Calculated properties

crystal & case & theory & remark & result \\
\hline
the gas-phase dissociative ionization e⁻ + CrO2(OH)2 → CrO2(OH)⁺ + OH + 2 e⁻ & - & r2SCAN-D4//ωB97X-D3(BJ) & not checked against measurements & thermochemical threshold at 0 K 13.78 eV \\
amorphous InGaZnO4 & In atom (neighbours O at 2.10, 2.10, 2.16, 2.17, 2.21 and 2.45 Å; nearest metal Ga at 3.06 Å; 5.3 Å from the defect) at an O vacancy holding one H (charge 0; as H on metal; the missing O was bonded to 2 In, 1 Ga and 1 Zn; nearest metals In at 1.9 Å, In at 2.1 Å, Zn at 2.2 Å, Ga at 3.3 Å and Ga at 3.4 Å) & LAK on r2SCAN geometries & a learned potential made the glass; it may ionize in a larger cell; this form is never the stable one in HSE06 & l = 0 component of the spin population in the atom's PAW augmentation sphere 0.004 electrons; np↑ − np↓ within the atomic PAW sphere 0.001 electrons; on-site d spin population (PAW sphere) 0.001 electrons \\
amorphous InGaZnO_x (In/Ga/Zn molar ratio 2/2/1) & O atom (bonded to 3 In and 1 Ga; to 2 In and 1 Ga without the defect; 2.56 Å from the defect) at interstitial H (charge -1; as a hydroxyl; nearest metals Ga at 2.4 Å, In at 2.6 Å, In at 2.7 Å, In at 3.2 Å and In at 3.2 Å) & r²SCAN & not checked against measurements; a learned potential made the glass; metals trap two of the electrons, and in HSE06 such forms are almost never as stable as charge +1; includes a lasting rearrangement of the glass; without the cell's charged background, about 0.2 eV higher per unit of positive charge; with the core hole its sign may differ & initial-state O 1s core-level binding energy shift relative to the O average in the defect-free film -0.42 eV; O 1s binding energy shift without final-state effects, relative to the same atom in the absence of the defect -0.24 eV \\
hafnium(IV) oxide & O recoil, monoclinic baddeleyite structure, axes a < b < c, β = 99°, bonded to 3 Hf, 192-atom cell at 0 K, kicked along [0.79 -1 0.68], 33° from pointing at a bonded neighbour, on a line that passes 1.0 Å from the O atom 2.6 Å ahead, one trajectory after a recoil of 29.7 eV & r2SCAN molecular dynamics & - & recoil atom displacement after 28.05 fs 3.22 Å; recoil atom displacement after 41.64 fs 3.96 Å; recoil atom displacement after 62.87 fs 4.25 Å; recoil atom displacement after 93.45 fs 5.10 Å; recoil atom displacement after 139.97 fs 4.91 Å; recoil atom displacement after 209.62 fs 4.85 Å \\
amorphous InGaZnO_x (In/Ga/Zn molar ratio 1/2/1) & O atom (bonded to 2 Ga; to 1 In and 2 Ga without the defect; 2.70 Å from the defect) at an O vacancy (charge 0; the missing O was bonded to 1 In and 2 Ga; nearest metals In at 1.6 Å, Ga at 1.7 Å, Ga at 2.1 Å, Ga at 3.5 Å and Ga at 3.7 Å) & r²SCAN & not checked against measurements; a learned potential made the glass; with the core hole its sign may differ & initial-state O 1s core-level binding energy shift relative to the O average in the defect-free film -0.56 eV; O 1s binding energy shift without final-state effects, relative to the same atom in the absence of the defect -0.56 eV \\
Ta(NMe2)5 adsorbed on bare RuAl(110) & coverage 1.00 per nm², intact & r2SCAN+rVV10 & this method missed its lab check; at best metastable, as a reacted form is lower in r2SCAN+rVV10 & E_ads (negative for stable adsorption) -1.82 eV \\
zinc telluride & substitutional B on the Te site & HSE & a further charge may be stable & maximum stable charge state 0.00 e; lowest charge state that is stable -3 e \\
elemental silicon & Ru interstitial defect, charge +1, spin 1/2, about D2d symmetry, nucleus: Si with 4 Si at 2.36 Å, 6.11 Å from the atom with the most spin, mean of 8 alike & HSE & - & Voronoi atomic spin population ρ 0.004 electrons; Np↑ − Np↓ in the atom's PAW sphere 0.002 electrons \\
reaction Rh(acac)(cod)(g) + 53/2 N2O(g) → Rh(s) + 13 CO2(g) + 7 H2(g) + 53/2 N2(g) + 5/2 H2O(g) & acac: acetylacetonate, cod: 1,5-cyclooctadiene & ωB97M(2) with measured sublimation enthalpies & the same calculation in ωB97M-V missed its lab check & ΔrH(298 K) -78.66 eV \\
gaseous CClBr2 & name: dibromochloromethyl radical & ωB97M-V//ωB97X-D3(BJ) & - & ΔE for cation relaxation from the neutral equilibrium structure -0.41 eV; change in anion energy upon geometry optimization from the neutral structure -1.16 eV \\
wurtzite Al0.67Sc0.33N with 8.33% Y on the cation sublattice & (0001) film at +1% biaxial strain, one quasi-random Al28Sc16Y4N48 cell, single domain & LDA & the same calculation in r2SCAN+rVV10 missed its lab check & effective d33 of a film clamped by its substrate, along the film normal 21.79 pm/V \\
CH3O(ads) → HCHO(ads) + H(ads) on NiAl(110) with mixed Al/Ni termination & - & harmonic transition-state theory on r2SCAN+rVV10//rev-vdW-DF2 & the same calculation in rev-vdW-DF2 missed its lab check on barriers & decadic logarithm of the forward rate coefficient in s⁻¹ at 200 °C 0.7; decadic logarithm of the forward rate coefficient in s⁻¹ at 300 °C 2.7; decadic logarithm of the forward rate coefficient in s⁻¹ at 400 °C 4.1; 300 °C reverse rate constant per site at unit coverages, log10(k/s⁻¹) 7.0 \\
CH3N(C)CH2CNCH* → CH3N(C)CH2CNC* + H* on Ni(111) & - & RPBE//rev-vdW-DF2 & not checked against measurements & reaction energy at infinite separation of the adsorbed species -0.15 eV \\
Ti adatom on Ag(111) & - & r2SCAN+rVV10 & - & adatom–Ag bond length (shortest) at the lowest-barrier diffusion transition state 2.67 Å; height h at the TS of the most favorable hop, above the top atom of the clean surface 2.06 Å; Bader charge at the transition state for the most favourable hop 0.83 e; size of the adatom's Hirshfeld spin moment at the activated state of the easiest hop 2.41 μ_B \\
dissociation of adsorbed RuO3 into adsorbed RuO2 and O on N-precovered Ru(0001) (5.9 N atoms per nm²) & 1.02 nm² cell & r2SCAN+rVV10//rev-vdW-DF2 & the same calculation in rev-vdW-DF2 missed its lab check on clean surfaces' barriers & forward activation barrier from the adsorbed reactant 0.20 eV; reverse barrier height, Eb,rev, from products at infinite separation on the surface 0.59 eV; transition-state destabilisation relative to the clean surface, both energies referenced to the gas (positive = less stable) 1.38 eV \\
reaction Al(CH3)3Cl* → Al(CH3)2Cl* + CH3* on Al-terminated γ-TiAl(110) & - & r2SCAN+rVV10//rev-vdW-DF2 & the same calculation in rev-vdW-DF2 missed its lab check; the slab's lower magnetic state isn't used & forward activation barrier from the adsorbed reactant 0.32 eV \\
a 2-atom Rh cluster on Ta(110) & lowest form found, unreacted with the surface & r2SCAN+rVV10 & this method missed its lab check & −E_form per atom of the adsorbed cluster, relative to isolated adatoms (positive = stable) -0.09 eV; E_detach (one atom to an isolated adatom) -0.17 eV; E_form per atom (vs. bulk metal) -0.88 eV; per-atom atomization energy of the supported cluster, to free atoms and the bare surface 6.67 eV \\
isolated system of one neutral copper atom and one neutral germanium atom & lowest electronic state found, the interaction energy over the bare nuclei's repulsion & scalar-relativistic r2SCAN & not checked against measurements & screening function at an interatomic distance of 2 Å -0.000320 \\
amorphous Si44O66 cell representing SiOₓ at x = 1.5 & reaction Si-O + H2O → Si-OH + H-O of one molecule with one Si-O bond, at one 1.64 Å bond picked for a low transition state, with the attacked Si bonded to 3 O and 1 Si, and the leaving O to 2 Si at an angle of 141° to the bond & PBE0-D3(BJ) on r2SCAN+rVV10 geometries & not checked against measurements; the glass is a bond-switching model & energy of the pre-reaction complex relative to the gas-phase molecule and the bare glass -0.36 eV \\
reaction P2* → 2 P* on Al-terminated Al3Ti(110) & - & harmonic transition-state theory on r2SCAN+rVV10//rev-vdW-DF2 & the same calculation in rev-vdW-DF2 missed its lab check on barriers & decadic logarithm of the forward rate coefficient in s⁻¹ at 200 °C 8.2; decadic logarithm of the forward rate coefficient in s⁻¹ at 300 °C 9.0; decadic logarithm of the forward rate coefficient in s⁻¹ at 400 °C 9.6; 300 °C reverse rate constant per site at unit coverages, log10(k/s⁻¹) 11.2 \\
substitutional F on the O site in amorphous In-Zn-O (In:Zn = 2:1) & at an O site originally bonded to In at 2.13 Å, In at 2.17 Å, In at 2.18 Å, In at 2.24 Å & HISS & a learned potential made the glass; not checked against measurements; one site in one model; includes a lasting rearrangement of the glass & (+/-) charge transition level below the CBM -1.27 eV \\
In2O3:H (Ia-3, 4.17% of O sites, [H] = 1.9×10²¹ cm⁻³) & periodic array of neutral dopants, at the undoped r2SCAN lattice, no spin-orbit coupling & TASK on r2SCAN geometries & the same calculation in HSE06 missed its lab check & computed host band gap change from the same number of free electrons alone (jellium countercharge, no dopant atoms) -0.098 eV; blue shift of the absorption edge of the undoped host at the same electron concentration in jellium 1.543 eV; electron effective mass from the plasma frequency (undoped host in jellium, same n) 0.458 m_e; Drude plasma frequency of the pristine host with the same electron concentration and a uniform compensating background 2.40 eV \\
Bi on Sn's site in free-standing monolayer 1T-SnSe2 & - & rev-vdW-DF2 & a lower bound, as the guest's own compounds aren't counted; not checked against measurements & defect formation energy in the neutral charge state, Sn-rich limit, elemental solid Bi reference 0.88 eV; defect formation energy in the neutral charge state, Se-rich limit, elemental solid Bi reference 0.07 eV \\
pristine TiN(100) & MoO2Cl2 adsorbed, 1.16 nm² cell, gas at 10 Pa & transition-state theory on optB88-vdW//r2SCAN+rVV10 & not checked against measurements & log10 θ_mol,eq (fractional, non-reactive) at 250 °C 0.0 \\
fluorinated rutile SnO2(110), with 4.7 terminal F and 4.7 bridging F per nm² & etch step *SnF + HF(g) → *SnF-F + H (on 1 O) (HF splitting its H-F bond), 1.29 nm² cell & transition-state theory on rev-vdW-DF2//r2SCAN+rVV10 & not checked against measurements; sensitive to the slab's thickness & log10 of the reaction rate per free site in s⁻¹ from the gas phase at 1 Torr and 25 °C -18.4; log10 of the reaction rate per free site in s⁻¹ from the gas phase at 1 Torr and 250 °C -9.8; log10 of the reaction rate per free site in s⁻¹ from the gas phase at 1 Torr and 600 °C -5.1; log10 of the rate constant in s⁻¹ for passage from the adsorbed state through the TS at 25 °C -13.3; log10 of the rate constant in s⁻¹ for passage from the adsorbed state through the TS at 250 °C -2.6; log10 of the rate constant in s⁻¹ for passage from the adsorbed state through the TS at 600 °C 3.0 \\
amorphous Ga-Zn oxide (Ga:Zn = 2:1) & Ga atom (neighbours O at 1.79, 1.82 and 1.83 Å; nearest metal Ga at 2.87 Å; 2.15 Å from the defect) at an O vacancy holding one H (charge 0; as H on metal; the missing O was bonded to 2 Ga and 1 Zn; nearest metals Zn at 1.6 Å, Ga at 1.9 Å, Ga at 2.2 Å, Zn at 3.3 Å and Zn at 3.6 Å) & LAK on r2SCAN geometries & not checked against measurements; a learned potential made the glass; the isotropic part lacks core polarization; this form is never the stable one in HSE06 & isotropic component of the ⁶⁹Ga hyperfine coupling tensor 326 MHz; ⁶⁹Ga hyperfine tensor principal component with the smallest absolute value 275 MHz; intermediate-magnitude principal component of the gallium-69 hyperfine interaction 280 MHz; largest-magnitude principal component of the gallium-69 hyperfine interaction 424 MHz \\
electron-impact fragmentation of RuCl(CO)4 gas into the cation Ru(CO)4⁺ and the atomic anion Cl⁻ & - & PBE0-D3(BJ)//ωB97X-D3(BJ) & not checked against measurements & thermochemical threshold at 0 K 6.79 eV \\
gas-phase reaction Al(CH3CH(CH2)CH3)2Cl → Al(CH3CH(CH2)CH3)(CH3)Cl + CH3CHCH2 & - & ωB97M-V//PBE0-D3(BJ) & not checked against measurements & enthalpy of reaction at 298 K 80.0 kJ mol⁻¹ \\
the gas-phase ion-pair formation e⁻ + Rh(C5Me5)(cod) → Rh(cod)⁺ + C5Me5⁻ + e⁻ & cod: 1,5-cyclooctadiene & ωB97M-V//ωB97X-D3(BJ) & not checked against measurements & thermochemical threshold at 0 K 8.64 eV \\
gaseous GaH2(NiPr2)⁻ & doublet, anion of: (diisopropylamido)dihydridogallium & ωB97X-D3(BJ) & the ion is at best metastable & r(Ga-H) (center to ligand) 1.621 Å; Ga–N separation 1.934 Å; H–Ga–H angle 115 deg; smallest H–Ga–N bond angle 106 deg; widest H–Ga–N angle 109 deg \\
gaseous TeMe(SiH3) & name: methyl(silyl)tellurium & ωB97M-V without VV10//ωB97X-D3(BJ) & not checked against measurements & isotropic static electronic polarizability 12.7 Å3 \\
the gas-phase oxidative addition Mo(CH2CHCH2)Cp(CO) + HCl → MoH(CH2CHCH2)CpCl(CO) & - & ωB97X-D3(BJ) & a species has a lower, rearranged form & Hirshfeld (stockholder) charge of molybdenum in the product 0.46 e \\